| formula | system | theory | remark | result |
|---|---|---|---|---|
| amorphous phase of In-Ga-Zn-O with 1:3:6 cation stoichiometry | Zn atom (bonded to 4 O; 3.48 Å from the defect) at an O vacancy (charge +2; the missing O was bonded to 1 In, 2 Ga and 1 Zn; nearest metals Zn at 2.3 Å, In at 2.6 Å, Ga at 2.8 Å, Ga at 2.9 Å and Ga at 3.1 Å) | HSE06 on r²SCAN geometries | such values missed their lab check; a learned potential made the glass | quadrupole coupling C_Q of ⁶⁷Zn 41.0 MHz |
| amorphous phase of In-Ga-Zn-O with 2:1:3 cation stoichiometry | Zn atom (bonded to 5 O; 2.73 Å from the defect) at interstitial H (charge -1; as H on metal; nearest metals In at 1.7 Å, Ga at 2.6 Å, Zn at 2.7 Å, Ga at 2.8 Å and Zn at 3.1 Å) | HSE06 on r²SCAN geometries | such values missed their lab check; a learned potential made the glass; usually not the lowest form at this charge; includes a lasting rearrangement of the glass | quadrupole coupling C_Q of ⁶⁷Zn 25.3 MHz |
| amorphous In-Ga-Zn oxide (In:Ga:Zn = 2:1:1) | Zn atom (neighbours O at 1.92, 1.96, 1.99 and 2.20 Å; H at 1.69 Å; nearest metal Zn at 2.73 Å; 1.69 Å from the defect) at interstitial H (charge -1; as H on metal; nearest metals Zn at 1.7 Å, In at 1.9 Å, In at 2.6 Å, Zn at 2.7 Å and In at 3.0 Å) | HSE06 on r²SCAN geometries | such values missed their lab check; a learned potential made the glass; usually not the lowest form at this charge | quadrupole coupling C_Q of ⁶⁷Zn 17.6 MHz; field-gradient asymmetry η 0.20 |
| amorphous InGaZnO4 | Zn atom (bonded to 4 O; 2.44 Å from the defect) at interstitial H (charge -1; as a hydroxyl; nearest metals Zn at 2.4 Å, Ga at 2.5 Å, Ga at 2.7 Å, Zn at 2.9 Å and Zn at 2.9 Å) | LAK on r²SCAN geometries | such values missed their lab check; a learned potential made the glass; it may ionize in a larger cell; metals trap two of the electrons, and in HSE06 such forms are almost never as stable as charge +1 | quadrupole coupling C_Q of ⁶⁷Zn 14.4 MHz |
| amorphous In-Zn oxide (In:Zn = 1:5) | Zn atom (with a share of the trapped electrons; neighbours O at 1.89, 1.98 and 2.06 Å; nearest metal Zn at 2.46 Å; 2.44 Å from the defect) at interstitial H (charge -1; as a hydroxyl; nearest metals Zn at 2.4 Å, Zn at 2.5 Å, Zn at 2.5 Å, Zn at 2.5 Å and Zn at 2.6 Å) | DFT-r2SCAN | such values missed their lab check; a learned potential made the glass; it may ionize in a larger cell; metals trap two of the electrons, and in HSE06 such forms are almost never as stable as charge +1; the sign means little, as η is near 1 | quadrupole coupling C_Q of ⁶⁷Zn 23.4 MHz; field-gradient asymmetry η 0.94 |
| amorphous phase of In-Ga-Zn-O with 1:1:4 cation stoichiometry | Zn atom (bonded to 4 O; 3.99 Å from the defect) at interstitial H (charge -1; as H on metal; nearest metals Zn at 1.6 Å, Zn at 1.9 Å, Zn at 2.6 Å, Zn at 2.8 Å and Zn at 2.9 Å) | DFT-r2SCAN | such values missed their lab check; a learned potential made the glass; usually not the lowest form at this charge; includes a lasting rearrangement of the glass | quadrupole coupling C_Q of ⁶⁷Zn -19.4 MHz; field-gradient asymmetry η 0.74 |
| amorphous In-Ga-Zn oxide (In:Ga:Zn = 1:3:2) | Zn atom (bonded to 4 O; 2.93 Å from the defect) at interstitial H (charge -1; as H on metal; nearest metals In at 1.8 Å, Zn at 2.2 Å, Zn at 2.9 Å, Zn at 2.9 Å and Ga at 3.1 Å) | DFT-r2SCAN | such values missed their lab check; a learned potential made the glass; usually not the lowest form at this charge; includes a lasting rearrangement of the glass | quadrupole coupling C_Q of ⁶⁷Zn 18.8 MHz; field-gradient asymmetry η 0.47 |
| amorphous phase of In-Ga-Zn-O with 2:1:2 cation stoichiometry | Zn atom (bonded to 4 O; 3.96 Å from the defect) at an O vacancy holding two H (charge 0; as two H on metals; the missing O was bonded to 1 In, 1 Ga and 2 Zn; nearest metals Zn at 2.0 Å, Zn at 2.0 Å, Ga at 2.5 Å, In at 2.8 Å and Zn at 3.1 Å) | LAK on r²SCAN geometries | such values missed their lab check; a learned potential made the glass; includes a lasting rearrangement of the glass | quadrupole coupling C_Q of ⁶⁷Zn -22.2 MHz |